Formula  System  Theory  Remark  Result
bare TiN(100)  surface Ti atom (bonded to 5 N, and to C of the adsorbate; 0.1 Å above the adsorbate-free surface's top heavy atom) beside intact adsorbed W(CO)6, coverage 0.86 per nm²  r2SCAN ΔSCF on r2SCAN+rVV10 geometries  its lab check passed, but had no case like this  core-level Ti 2p3/2 binding-energy shift (relative to the substrate's own line) -0.03 eV; initial-state part of the Ti 2p3/2 shift (relative to the substrate's own line) -0.05 eV; final-state (screening) part of the Ti 2p3/2 shift (relative to the substrate's own line) 0.02 eV
pristine (001) facet of C54-type TiSi2  surface Ti atom (bonded to 8 Si, and to 2 F and W of the adsorbate; 0.2 Å above the adsorbate-free surface's top heavy atom) beside intact adsorbed WF6, coverage 0.64 per nm²  PBEsol ΔSCF on r2SCAN+rVV10 geometries  its lab check passed, but had no case like this; the thin slab distorts; the surface is metastable, as it has a lower form; at best metastable, as a reacted form is lower  core-level Ti 2p3/2 binding-energy shift (relative to the substrate's own line) 0.98 eV